[r2SCAN] BaSrNi2Zn2Si2Ge2 (P2), 2 + 2 superlattice: theoretical density = 5.956 g/cm^3, mean nearest-neighbour (NN) spacing = 2.606 Å, a-axis lattice constant = 5.990 Å, length of lattice vector b = 12.08 Å, lattice parameter c = 5.993 Å, ∠(a, c) of the conventional cell = 119.9 degrees
[r2SCAN] Nb₂Co₃Ge (#194): theoretical density = 9.321 g/cm^3, mean nearest-neighbour (NN) spacing = 2.483 Å, a-axis lattice constant = 4.855 Å, lattice parameter c = 7.598 Å, mean Ge–neighbor distance (6 nearest neighbors) = 2.387 Å
[LDA] chalcopyrite-type CuPN₂: average volume per atom = 9 Å³ per atom
[LDA+U] Cs₂MnCdBr₆ (#164), superlattice, 1/1 stacking (remark: doubtful): directionally averaged hole effective mass (harmonic mean) = 0.856 m0
[MS2] AlNbO4 (Fd-3m): directionally averaged hole effective mass (harmonic mean) = 1.716 m0
[PBEsol] OsRuAl₄ (#26), superlattice, 1/1 stacking: density of states N(E) averaged over approximately E_F ± 0.4 eV = 0.387 states/eV per atom, Hill shear modulus = 86.68 GPa, VRH Young's modulus = 224.5 GPa, ω_max(Γ) of the simulation cell = 435.4 cm^-1, polycrystalline Poisson's ratio ν (Hill average) = 0.295, longitudinal sound speed in the polycrystalline material = 6.116 km s⁻¹
[r2SCAN] LiMgYAg (#25), superlattice, 2/2 stacking: ΔH_f = -0.1 eV atom⁻¹
[r2SCAN] ordered Zr₂Si₀.₅Ge₀.₅ (#125), superlattice, 1/1 stacking: theoretical density = 6.532 g/cm^3, mean nearest-neighbour (NN) spacing = 2.780 Å, a-axis lattice constant = 6.655 Å, lattice parameter c = 5.346 Å, mean Si–neighbor distance (10 nearest neighbors) = 2.801 Å, mean Ge–neighbor distance (10 nearest neighbors) = 2.820 Å